Computed values

Compound, Space group, System, Theory, Remark, Result
rutile TiO2, -, "(001) film strained 50% of the way to the lattice of WO2, space group I-4", PBEsol, not checked against measurements, strain energy relative to the stress-free cell 56.0 meV per formula unit; mean in-plane stress (positive if tensile) 7.8 GPa; imposed biaxial strain (positive if tensile) 3.23 %
C, "Fd3̄m, No. 227", "substitutional Ca (Ca(C)), net charge: -1, unpaired electrons: 1", HSE06 (partly with r2SCAN force constants) + T-matrix, "not checked against measurements; leaves out scattering by the defect's spin or reorientation; from a small supercell, whose images affect the defect strongly", resonant phonon-scattering frequency 3.8 THz
"HI-adsorbed hydroxylated m-ZrO₂ (1̄11) surface, 4.5 bridging OH groups/nm²", -, "coverage 0.75 per nm², reacted: split into I (on Zr) and H (on O), 1 I-H bond opened", RPBE-D3//r2SCAN+rVV10, not checked against measurements; other products may be lower, reactive adsorption energy from the gas (negative if exothermic) -1.74 eV
amorphous Al₂O₃ bearing 7.2 OH groups per square nanometer, -, "Si atom (bonded to C and 3 Cl, and to O of the surface) of intact adsorbed SiMeCl3, adsorbate coverage of 0.90 per nm²", r2SCAN+rVV10, "one small patch, and a learned potential made the glass; the surface is metastable, as it has a lower form; at best metastable, as a reacted form is lower; a bond of the surface opens", bond length Si-C 1.85 Å; shortest bond length Si-Cl 2.08 Å; longest bond length Si-Cl 2.36 Å; bond length Si-O (to the surface) 1.73 Å; height above the adsorbate-free surface's top heavy atom 0.9 Å
"otherwise H-covered Ge(001)-2×1, with its top layer of Si", -, "reaction Cl* + H* → HCl(g) (recombinative desorption; both atoms leave one Si atom) with both atoms from the first of two neighbouring top atoms that aren't dimerised (SiH-Cl and SiH-H), 2.56 nm² cell", transition-state theory on HSE06-D3(BJ)//r2SCAN+rVV10 with a CCSD(T) cluster correction, r2SCAN+rVV10 missed its lab check on barriers, log10 of the rate constant of crossing the barrier in s⁻¹ (300 °C) -10.9; log10 of the rate constant of crossing the barrier in s⁻¹ (400 °C) -7.2; log10 of the rate constant of crossing the barrier in s⁻¹ (500 °C) -4.5
MoCl₅ on Mo(110) with one threefold-hollow O per two surface Mo atoms in a (2×1) arrangement, -, "undissociated, 0.89 molecules/nm²", r2SCAN+rVV10, "partly dissociated, with a bond stretched by over 18%; at best metastable, as a reacted form is lower in r2SCAN+rVV10", net Bader charge on the adsorbate -0.65 e; work function change on adsorption 0.36 eV; magnitude of the adsorbate's Hirshfeld spin moment 1.99 μB
amorphous oxide with a metal composition of In:Ga:Zn = 2:1:1, -, "O atom (of a hydroxyl; neighbours Zn at 2.06 Å (which has 5 O), Ga at 2.08 Å (5 O), In at 2.12 Å (6 O); H at 0.997 Å; 1.0 Å from the defect) at interstitial H (charge +1; as a hydroxyl; nearest metals Zn at 2.5 Å, Ga at 2.5 Å, In at 2.6 Å, Ga at 2.7 Å and In at 2.8 Å)", r2SCAN, such values missed their lab check; a learned potential made the glass, quadrupole coupling C_Q of ¹⁷O -4.35 MHz; field-gradient asymmetry η 0.22
gaseous CH3N(CH3)SiH2SiHF2, -, -, ωB97X-D3(BJ), -, dipole moment 1.59 D
rhombohedral Sb₂Te₃, -, Si replacing Sb (Si(Sb)), r2SCAN+rVV10, -, "distance from the Si atom to its nearest neighbour, Te (charge -1) 2.78 Å; displacement of the Si atom from the lattice site (charge -1) 0.02 Å"
Al substituting for Si at the coincidence interface of tetragonal WSi2(110) with Ti-terminated TiN(111), -, "one solute atom per 0.71 nm², matched at 4:9 surface cells, rotated by 0.2°, TiN strained by 1.2% and 0.4%", r2SCAN, "this method missed its lab check; an idealized interface, with no sites tried inside the TiN; the conductor would break within itself first", Rice-Wang change in the work of separation per solute atom (negative if embrittling) (solute on the WSi2 fracture surface) -0.22 eV; change in the work of separation per area (solute on the WSi2 fracture surface) -0.05 J/m²
neutral F atom interacting with a neutral W atom in vacuum, -, "ΔE = E_pair − ΣE_atom, lowest electronic state identified", scalar-relativistic r2SCAN, not checked against measurements, interaction energy (0.2 Å apart) 10382.2 eV; interaction energy (0.25 Å apart) 6369.2 eV; interaction energy (0.3 Å apart) 4113.6 eV; interaction energy (0.35 Å apart) 2730.4 eV; interaction energy (0.4 Å apart) 1877.6 eV; interaction energy (0.45 Å apart) 1333.0 eV
the gas-phase reaction Al(NMe2)(OH)2 → Al(NMe2)(OH) + OH, -, -, a collision-limit estimate on ωB97M-V//PBE0-D3(BJ), not checked against measurements, log10 of an upper bound on the high-pressure rate constant in s⁻¹ (200 °C) -41.8; log10 of an upper bound on the high-pressure rate constant in s⁻¹ (300 °C) -31.4; log10 of an upper bound on the high-pressure rate constant in s⁻¹ (400 °C) -24.1